| crystal | case | method | remark | C_Q(¹⁷O) [MHz] |
|---|---|---|---|---|
| glassy InGaZnO4 | O atom (bonded to 1 In, 1 Ga and 2 Zn; 3.62 Å from the defect) at an O vacancy holding one H (charge -1; as H on metal; the missing O was bonded to 1 In, 1 Ga and 2 Zn; nearest metals Ga at 1.7 Å, Zn at 2.0 Å, Zn at 2.4 Å, In at 3.1 Å and Ga at 3.2 Å) | LAK on r2SCAN geometries | such values missed their lab check; a learned potential made the glass; it may ionize in a larger cell; metals trap two of the electrons, and in HSE06 such forms are almost never as stable as charge +1 | 2.69 |